We ran TASK on Ge<sub>6</sub>As<sub>4</sub>SbP (Cm) and found that its directionally averaged hole effective mass (harmonic mean) is 0.311 mₑ.

We ran HSEsol on a (100)-oriented surface of AlGa<sub>3</sub>La (I4mm) (9.0 Å thick layer) and found that its electron work function is 3.9 eV.

We ran HSE06+D3(BJ) on a sheet of Zr3S2Se4 (C2/m) (2 layers) and found that its calculated bandgap energy is 1.2 eV.

We ran r2SCAN on a neutral Si antisite on the Ni site (next to 1 Si and 7 V) in Ni<sub>2</sub>CoV<sub>3</sub>Si<sub>3</sub> (P3m1) (relative to the pure elements, supercell of 36 atoms) and found that its formation energy is -1.2 eV.

When TaW5Mo4 (P4/mmm) is calculated with EAM (force field), the V/N is 16 Å³/atom.

We ran HSE06 on a neutral Ta antisite on the Ti site in TaTiB<sub>3</sub> (Cmcm) (relative to the pure elements, supercell of 50 atoms) (remark: doubtful: it includes the strain energy of another functional's geometry) and found that its formation energy is 0.8 eV.

We ran HSE06 on a neutral Se antisite on the Au site in Au<sub>2</sub>NaKSe<sub>2</sub> (Amm2) (cell size N<sub>atoms</sub> = 24) and found that its calculated maximum gap around the Fermi energy is 2.347 eV and its calculated ε(lowest unoccupied) − ε(highest occupied) is 0.000 eV.

When AgPt (Pmmn) is calculated with PBEsol, the DOS near E<sub>F</sub> (about ±0.4 eV) is 0.473 states/eV per atom.

When Co5Ni3 (Cmmm) is calculated with r2SCAN, the V/N is 11 Å³/atom.

We ran PBEsol on KRbGeF<sub>6</sub> (P3m1) and found that its average high-frequency dielectric constant is 2.125, its direction-averaged n(0) is 1.458 and its refractive index difference n<sub>e</sub> − n<sub>o</sub> is -0.016.

When RhLaSb<sub>2</sub> (P4/nmm) is calculated with MACE-MPA-0 (machine-learned potential), the V/N is 26 Å³/atom.

We ran LDA on In substituting for Mg in Ca2MgZn4Ge3 (P-4m2) (1 in 4) and found that its DOS near E<sub>F</sub> (about ±0.4 eV) is 0.210 states/eV per atom.